DFT results

Crystal & System & Functional & Remark & Result \\
\hline
α-cristobalite SiO2(101) with 4.9 single silanols per nm² & reaction O-H* + HfCp(NMe2)3 → O-Hf(NMe2)3* + CpH (with further changes of bonds; HfCp(NMe2)3 = (cyclopentadienyl)tris(dimethylamido)hafnium), 1.63 nm² cell & ωB97M-V//r²SCAN+rVV10 & not checked against measurements; other bonds change too; the gaseous product is hardly bound there & reaction energy from the separated reactants to the adsorbed products -1.43 eV \\
amorphous InGaZnO$_{4}$ surface with an OH density of 6.9 nm⁻² & reaction [C6H6N]* + Ru(tmm)(CO)3 → [C6H6N]Ru(tmm)(CO)2* + CO (Ru(tmm)(CO)3 = tricarbonyl(trimethylenemethane)ruthenium) at a full inhibitor layer of aniline (bound by aniline + OH* → C6H6N* + H2O; 4.3 per nm²), less one molecule per cell,, 1.16 nm² of surface per supercell & HSE06-D3(BJ)//r²SCAN+rVV10 & not checked against measurements; a spectator ligand has slipped on or left its metal; one patch of a glass that a learned potential made; the slab has a lower form & reaction energy from the separated reactants to the adsorbed products 2.56 eV; energy of the separated products relative to the separated reactants 2.71 eV \\
pristine amorphous HfO$_{2}$ & reaction Ru(tmm)(CO)3 → Ru(tmm)(CO)2* + CO (Ru(tmm)(CO)3 = tricarbonyl(trimethylenemethane)ruthenium) at a full inhibitor layer of butanethiol (bound by BuSH → C4H9S* + H*; 0.8 per nm²), 1.19 nm² of surface per supercell & HSE06-D3(BJ)//r²SCAN+rVV10 & not checked against measurements; one patch of a glass that a learned potential made & reaction energy from the separated reactants to the adsorbed products 0.06 eV; energy of the separated products relative to the separated reactants 0.50 eV \\
β-Si$_{3}$N$_{4}$(0001) surface with 6.0 Cl atoms and 6.0 NH groups per nm² & reaction Cl* + MoF6 → F* + MoF5Cl, 1.50 nm² of surface per supercell & HSE06-D3(BJ)//r²SCAN+rVV10 with a ωB97M-V cluster correction & not checked against measurements & reaction energy from the separated reactants to the adsorbed products -0.61 eV; energy of the separated products relative to the separated reactants -0.20 eV; gaseous product desorption energy 0.41 eV \\
amorphous MoO3 with 4.1 OH per nm² (a model of molybdenum's native oxide) & reaction C2H3O2* + H2 → AcOH + H* at a full inhibitor layer of acetic acid (bound by AcOH + OH* → C2H3O2* + H2O; 4.1 per nm²), 1.46 nm² cell & HSE06-D3(BJ)//r²SCAN+rVV10 & r2SCAN+rVV10 missed its lab check on layers' densities and losses; one patch of a glass that a learned potential made; the reference surface relaxed to a lower form & energy of the separated products relative to the separated reactants 0.45 eV \\
clean (100) surface of TiN & reaction Ru(tmm)(CO)3 → Ru(tmm)(CO)2* + CO* (Ru(tmm)(CO)3 = tricarbonyl(trimethylenemethane)ruthenium) at a full inhibitor layer of (dimethylamino)dimethyl(octyl)silane (bound by SiMe2(nOct)(NMe2) → SiC12H28N* + ½ H2; 1.1 per nm²), 1.78 nm² of surface per supercell & rev-vdW-DF2//r²SCAN+rVV10 & not checked against measurements; other bonds change too & reaction energy from the separated reactants to the adsorbed products -0.32 eV \\
W(110) (clean surface) & reaction AlEt3 → C6H14Al* + H* (by C-H scission; AlEt3 = triethylaluminium) at a full inhibitor layer of butanethiol (bound by BuSH → C4H9S* + ½ H2; 6.1 per nm²), less one molecule per cell,, 1.48 nm² of surface per supercell & rev-vdW-DF2//r²SCAN+rVV10 & not checked against measurements; the inhibitors move aside, over an unknown barrier; the reference layer relaxed to a lower form & reaction energy from the separated reactants to the adsorbed products -0.23 eV \\
Pt(111) (clean surface) & reaction C4H10O3P* → C4H9O3P + H* at a full inhibitor layer of butylphosphonic acid (bound by BuPO3H2 → PC4H10O3* + ½ H2; 4.8 per nm²), 1.67 nm² of surface per supercell & optB88-vdW//r²SCAN+rVV10 & r2SCAN+rVV10 missed its lab check on layers' densities and losses; other bonds change too; the reference surface relaxed to a lower form & ΔE$_{rxn}$ to the separated products 3.23 eV; gaseous product desorption energy 2.61 eV \\
model of the native oxide film on cobalt, wurtzite CoO(0001) with bridging OH at a surface density of 5.7 nm⁻² & reaction Ru(cymene)(chd) → C16H21Ru* + H* (by C-H scission, and then H2O leaves to the gas, taking the surface's OH with it; Ru(cymene)(chd) = (1,3-cyclohexadiene)(p-cymene)ruthenium), 1.40 nm² of surface per supercell & r²SCAN+rVV10 & not checked against measurements & reaction energy from the separated reactants to the adsorbed products -0.56 eV; energy of the separated products relative to the separated reactants 0.61 eV; gaseous product desorption energy 1.18 eV \\
Cu(111) (clean surface) & reaction Mo(C6H6)2 → C12H11Mo* + H* (by C-H scission), 0.88 nm² of surface per supercell & r²SCAN+rVV10 & not checked against measurements; a structure isn't fully relaxed & ΔE, separated reactants → adsorbed products, annealed surface -1.44 eV \\
bare Rh(111) & reaction MoO2Cl2 → MoOCl2* + O*, 0.99 nm² cell & RPBE//r²SCAN+rVV10 & not checked against measurements; its electronic state is in doubt; r2SCAN+rVV10's magnetism here may be an artefact & reaction energy from the separated reactants to the adsorbed products 0.29 eV \\
Ru(0001) (clean surface) & reaction HfCp2Me2 → C12H15Hf* + H* (by C-H scission; HfCp2Me2 = bis(cyclopentadienyl)dimethylhafnium) at a full inhibitor layer of trimethoxy(propyl)silane (bound by Si(nPr)(OMe)3 → SiC6H15O3* + ½ H2; 1.9 per nm²), 1.57 nm² of surface per supercell & r²SCAN+rVV10 & not checked against measurements; the inhibitors move aside, over an unknown barrier & reaction energy from the separated reactants to the adsorbed products -0.34 eV \\
hydroxylated rutile SnO2(110), with 4.7 terminal OH and 4.7 bridging OH per nm² & reaction Ru(tmm)(CO)3 → Ru(tmm)(CO)2* + CO (Ru(tmm)(CO)3 = tricarbonyl(trimethylenemethane)ruthenium), 1.29 nm² cell & rev-vdW-DF2//r²SCAN+rVV10 & not checked against measurements; sensitive to the slab's thickness & reaction energy from the separated reactants to the adsorbed products 0.73 eV; energy of the separated products relative to the separated reactants 0.91 eV; gaseous product desorption energy 0.19 eV \\
Si0.5Ge0.5(100)-(2×1), with one H on each dimer atom & reaction Si-H* + MoF6 → Si-F* + MoHF5, 1.22 nm² cell & r²SCAN+rVV10 & not checked against measurements; one random arrangement of the alloy & reaction energy from the separated reactants to the adsorbed products -0.26 eV; energy of the separated products relative to the separated reactants 0.27 eV; gaseous product desorption energy 0.53 eV \\
Si(110), with one H on each top Si atom & reaction MoCl5 → MoCl5* (in which the surface's Si-Si bond parts), 1.25 nm² cell & HSE06-D3(BJ)//r²SCAN+rVV10 & not checked against measurements & reaction energy from the separated reactants to the adsorbed products -0.40 eV \\
amorphous TiO2 with 4.1 OH per nm² & reaction Mo(C6H6)2 → Mo(C6H6)* + C6H6, 1.46 nm² cell & HSE06-D3(BJ)//r²SCAN+rVV10 & not checked against measurements; a structure isn't fully relaxed; its electronic state is in doubt; one patch of a glass that a learned potential made & reaction energy from the separated reactants to the adsorbed products -0.76 eV \\
amorphous Al$_{2}$O$_{3}$ surface with an OH density of 7.2 nm⁻² & reaction Ru(dmpd)2 → Ru(dmpd)* + dmpd* (Ru(dmpd)2 = bis(2,4-dimethylpentadienyl)ruthenium), 2.22 nm² of surface per supercell & optB88-vdW//r²SCAN+rVV10 & not checked against measurements; one patch of a glass that a learned potential made; other bonds change too; the slab has a lower form & ΔE, separated reactants → adsorbed products, annealed surface 1.01 eV \\
(0001)-oriented hexagonal La$_{2}$O$_{3}$ with a hydroxyl-terminated surface carrying 10.0 OH sites per nm² & reaction Ru(tmm)(CO)3 → RuC7H6O3* (in which the surface's O-H bond parts; Ru(tmm)(CO)3 = tricarbonyl(trimethylenemethane)ruthenium) at a full inhibitor layer of aniline (bound by aniline + OH* → C6H6N* + H2O; 3.3 per nm²), less one molecule per cell,, 1.20 nm² of surface per supercell & HSE06-D3(BJ)//r²SCAN+rVV10 & not checked against measurements; other bonds change too; the slab has a lower form; the surface has many forms, and lower ones may exist & reaction energy from the separated reactants to the adsorbed products -0.85 eV \\
bare β-Mo2N(001) & reaction Hf(NMe2)4 → Hf(NMe2)3* + NMe2* (Hf(NMe2)4 = tetrakis(dimethylamido)hafnium), 1.44 nm² cell & rev-vdW-DF2//r²SCAN+rVV10 & not checked against measurements; its electronic state is in doubt; r2SCAN+rVV10's magnetism here may be an artefact; the slab has a lower form & reaction energy from the separated reactants to the adsorbed products -3.06 eV \\
hydroxylated monoclinic ZrO2(-111), with 4.5 bridging OH per nm², carrying the product of Ru(dmbd)(CO)3 → Ru(dmbd)(CO)2* + CO & reaction Ru(dmbd)(CO)2* + H2 → RuH(CO)2(dmbd·H)*, 1.33 nm² of surface per supercell & optB88-vdW//r²SCAN+rVV10 & not checked against measurements & reaction energy from the separated reactants to the adsorbed products 0.50 eV \\
clean (110) surface of RuO$_{2}$ & reaction HfCl4 → HfCl3* + Cl* at a full inhibitor layer of aniline (bound by aniline → C6H6N* + H*; 1.7 per nm²), 1.18 nm² of surface per supercell & optB88-vdW//r²SCAN+rVV10 & not checked against measurements; its electronic state is in doubt; r2SCAN+rVV10's magnetism here may be an artefact; the inhibitors move aside, over an unknown barrier & reaction energy from the separated reactants to the adsorbed products -3.05 eV \\
Co(0001) (clean surface) & reaction RuCpEt(CO)2 → C9H9O2Ru* + H* (by C-H scission; RuCpEt(CO)2 = dicarbonyl(cyclopentadienyl)(ethyl)ruthenium), 0.84 nm² of surface per supercell & RPBE//r²SCAN+rVV10 & not checked against measurements & reaction energy from the separated reactants to the adsorbed products 0.65 eV \\
pristine cubic TaN(100), distorted & reaction C4H10O3P* + H2O → BuPO3H2 + OH* at a full inhibitor layer of butylphosphonic acid (bound by BuPO3H2 → PC4H10O3* + ½ H2; 5.2 per nm²), 1.54 nm² of surface per supercell & optB88-vdW//r²SCAN+rVV10 & r2SCAN+rVV10 missed its lab check on layers' densities and losses; a structure isn't fully relaxed; its electronic state is in doubt; other bonds change too; the ideal slab's distortion is peculiar to this cell; the reference surface relaxed to a lower form & energy of the separated products relative to the separated reactants 2.73 eV; gaseous product desorption energy 2.66 eV \\
W native oxide, modeled as a-WO$_{3}$ with 4.1 OH/nm² & reaction O-H* + MoCl5 → O-MoCl4* + HCl at a full inhibitor layer of trimethoxy(propyl)silane (bound by Si(nPr)(OMe)3 + H* → SiC5H13O2* + CH4O; 2.0 per nm²), less one molecule per cell,, 1.46 nm² of surface per supercell & HSE06-D3(BJ)//r²SCAN+rVV10 & not checked against measurements; its electronic state is in doubt; one patch of a glass that a learned potential made & energy of the separated products relative to the separated reactants -0.60 eV \\